1. Mg$_{3}$MoO$_{6}$ (space group R3, #146): DFT-r2SCAN lattice constant a 5.125 Å, lattice constant c 13.80 Å
2. Fe$_{2}$MoPt$_{3}$ (space group P4/mmm, #123), (101) face, 10.5 Å film: WC (remark: doubtful: it includes the strain energy of another functional's geometry) surface energy 2.7 J/m2
3. CuHg$_{2}$InSe$_{4}$ (space group Cm, #8), (010) face, 4.2 Å film: DFT-r2SCAN surface energy 0.2 J/m2
4. Cd$_{2}$S$_{4}$Sn (space group I-4, #82): DFT-HSE06 calculated band gap 2.5 eV
5. TiNb2Ru4Al (space group R-3m), neutral C interstitial, 32-atom cell: DFT-HSE06 density of states within about 0.4 eV of the Fermi level 0.173 states/eV per atom
6. CrRh$_{4}$ (space group I4/m, #87): DFT-r2SCAN net moment 0.4 μB/atom
7. Au$_{2}$In$_{7}$Sr$_{3}$ (space group C2/m, #12), Ga dopant on an In site (GaIn) (7-fold site), 1 in 21: DFT-PBEsol substitution energy 0.0 eV
8. Al$_{2}$As$_{4}$Ca$_{3}$ (space group C2/c, #15): r2SCAN0 calculated widest gap near the Fermi level 2.588 eV, calculated gap between filled and empty levels 2.588 eV
9. S$_{6}$Sc$_{5}$Y (space group C2/m, #12): DFT-PBEsol volume 18 Å³/atom
10. Hg$_{3}$Te$_{4}$Zn (space group I-42m, #121), (100) face, 16.0 Å film: r2SCAN+D3(BJ)-ATM ionization energy 5.3 eV
11. Bi$_{2}$Ca$_{4}$Sb (space group I-42d, #122), Cd dopant on a Bi site (CdBi), 1 in 8: PET-OMAD-S (machine-learned potential) substitution energy 1.0 eV
12. BrClI$_{2}$Zr$_{2}$ (space group P1, #1): r2SCAN+D3(BJ) mean distance from Br to its 3 nearest neighbours 2.796 Å